Simulation summary

| Compound | Theory | Remark | Result |
|---|---|---|---|
| a-Ta12.3La12Hf9O66.7 | r2SCAN+rVV10 | a learned potential made the glass | gravimetric density 7.736 g cm⁻³; Young modulus 100 GPa; mean cation coordination number 6.47; avg. bond length 2.228 Å; energy of formation from the elements -3.52 eV/atom |
| a-SnGeSe (atomic ratio Sn:Ge:Se = 5:20:75) | r2SCAN with HSE06's shift | a learned potential made the glass | n at 1550 nm 2.548 |
| FeCoCrB metallic glass (atomic ratio Fe:Co:Cr:B = 43:17:10:30) | r2SCAN | a learned potential made the glass | gravimetric density 7.201 g cm⁻³; mean coordination number 12.0; avg. bond length 2.409 Å; energy of formation from the elements 0.0190 eV/atom |
| a-AsSe (atomic ratio As:Se = 41:59) | r2SCAN with HSE06's shift | a learned potential made the glass; this method failed a lab check: Tauc gap, between like materials | calculated Tauc gap 1.54 eV |
| a-SnSbTeS (atomic ratio Sn:Sb:Te:S = 5:12:38:45) | r2SCAN+rVV10 | a learned potential made the glass | gravimetric density 4.564 g cm⁻³; Young modulus 18.7 GPa; avg. bond length 2.566 Å; energy of formation from the elements -0.0359 eV/atom |
| amorphous Sb49Se51 | r2SCAN with HSE06's shift | a learned potential made the glass | n at 1550 nm 3.846 |
| a-GeSe (atomic ratio Ge:Se = 36:64) | r2SCAN+rVV10 | a learned potential made the glass | gravimetric density 4.201 g cm⁻³; Young modulus 17.4 GPa; mean coordination number 2.71; avg. bond length 2.386 Å; energy of formation from the elements -0.198 eV/atom |
| amorphous Ge25Se39Te36 | r2SCAN with HSE06's shift | a learned potential made the glass | n at 1550 nm 3.127 |
| a-AsSbTeSe (atomic ratio As:Sb:Te:Se = 5:35:25:35) | r2SCAN+rVV10 | a learned potential made the glass | gravimetric density 5.444 g cm⁻³; Young modulus 20.5 GPa; mean coordination number 2.55; avg. bond length 2.723 Å; energy of formation from the elements -0.0956 eV/atom |
| a-GeSbTeS (atomic ratio Ge:Sb:Te:S = 14:19:20:47) | r2SCAN with HSE06's shift | a learned potential made the glass; this method failed a lab check: Tauc gap, between like materials | calculated Tauc gap 1.38 eV |
| amorphous Ge29S71 | HSE06 | a learned potential made the glass | calculated band gap Eg excluding band-tail states 3.09 eV |
| a-Zn28.1W8.1In4.5O59.3 | r2SCAN with HSE06's shift | a learned potential made the glass | n at 633 nm 2.033 |
| a-Y–Si–Al–O–N (14.3 at.% Y, 13.9 at.% Si, 11.5 at.% Al, 48.3 at.% O and 12.1 at.% N) | HSE06 | a learned potential made the glass | calculated bandgap energy with band tails included 4.23 eV |
| a-Si19.9B12.9Mg4.1O63.2 | r2SCAN+rVV10 | a learned potential made the glass | gravimetric density 2.182 g cm⁻³; Young modulus 51.8 GPa; mean cation coordination number 3.75; avg. bond length 1.608 Å; energy of formation from the elements -2.81 eV/atom |
| a-Ti23.6Bi11.6O64.7 | r2SCAN with HSE06's shift | a learned potential made the glass | calculated Tauc gap 3.74 eV; n at 633 nm 2.427 |
| amorphous Zr50N34Ta8W8 | r2SCAN | a learned potential made the glass | gravimetric density 8.346 g cm⁻³; mean coordination number 10.2; avg. bond length 2.814 Å; energy of formation from the elements -0.970 eV/atom |
| NiNbB metallic glass (atomic ratio Ni:Nb:B = 50:12:38) | r2SCAN | a learned potential made the glass | gravimetric density 7.724 g cm⁻³; mean coordination number 11.4; avg. bond length 2.368 Å; energy of formation from the elements -0.234 eV/atom |
| a-Zn20.5Ge12Si7.6O59.8 | r2SCAN | a learned potential made the glass | low-frequency dielectric constant 9.21 |
| a-SiB1.19C1.905N0.667 (ρ = 2.907 g/cm³) | r2SCAN with HSE06's shift | a learned potential made the glass; this method failed a lab check: refractive index | n at 633 nm 2.777 |
| CaZrTiPd metallic glass (atomic ratio Ca:Zr:Ti:Pd = 65:21:9:5) | r2SCAN | a learned potential made the glass | gravimetric density 2.614 g cm⁻³; mean coordination number 12.1; avg. bond length 3.620 Å; energy of formation from the elements 0.102 eV/atom |
| amorphous Ge50Si11Sb9S30 | r2SCAN+rVV10 | a learned potential made the glass | gravimetric density 4.048 g cm⁻³; Young modulus 46.0 GPa; mean coordination number 3.32; avg. bond length 2.422 Å; energy of formation from the elements -0.0944 eV/atom |
| a-Hf18.6Si10Ba7.1O64.3 | r2SCAN | a learned potential made the glass | low-frequency dielectric constant 12.3 |
| a-GeSiSbSe (atomic ratio Ge:Si:Sb:Se = 27:22:12:39) | r2SCAN+rVV10 | a learned potential made the glass | gravimetric density 4.384 g cm⁻³; Young modulus 37.1 GPa; mean coordination number 3.11; avg. bond length 2.459 Å; energy of formation from the elements -0.109 eV/atom |
| a-Zn35.1Mg7.1Ge5.2O52.6 | r2SCAN with HSE06's shift | a learned potential made the glass | n at 633 nm 1.938 |
| amorphous La61Nb39 oxide | r2SCAN with HSE06's shift | a learned potential made the glass | calculated Tauc gap 4.66 eV; n at 633 nm 2.089 |
| amorphous Si37As6Se57 | r2SCAN+rVV10 | a learned potential made the glass | gravimetric density 3.306 g cm⁻³; Young modulus 18.7 GPa; mean coordination number 2.80; avg. bond length 2.312 Å; energy of formation from the elements -0.306 eV/atom |
| FeCrB metallic glass (atomic ratio Fe:Cr:B = 66:9:25) | r2SCAN | a learned potential made the glass | gravimetric density 7.127 g cm⁻³; mean coordination number 12.0; avg. bond length 2.449 Å; energy of formation from the elements 0.0393 eV/atom |
| a-Si–O–N (38.4 at.% Si, 31.4 at.% O and 30.2 at.% N) | r2SCAN with HSE06's shift | a learned potential made the glass | calculated Tauc gap 5.04 eV; n at 633 nm 1.754 |
| a-SbSe (atomic ratio Sb:Se = 43:57) | r2SCAN+rVV10 | a learned potential made the glass | gravimetric density 5.302 g cm⁻³; Young modulus 20.6 GPa; mean coordination number 2.60; avg. bond length 2.669 Å; energy of formation from the elements -0.176 eV/atom |
| a-WZrN (atomic ratio W:Zr:N = 59:26:15) | r2SCAN | a learned potential made the glass | gravimetric density 13.48 g cm⁻³; mean coordination number 11.5; avg. bond length 2.869 Å; energy of formation from the elements -0.0772 eV/atom |
| a-Hf–La–O–N (28.2 at.% Hf, 11.5 at.% La, 33.8 at.% O and 26.5 at.% N) | r2SCAN | a learned potential made the glass | low-frequency dielectric constant 25.5 |
| a-Ta17.6Bi9.9Ti4.5O67.9 | r2SCAN+rVV10 | a learned potential made the glass | gravimetric density 7.657 g cm⁻³; Young modulus 78.6 GPa; mean cation coordination number 5.71; avg. bond length 2.078 Å; energy of formation from the elements -2.66 eV/atom |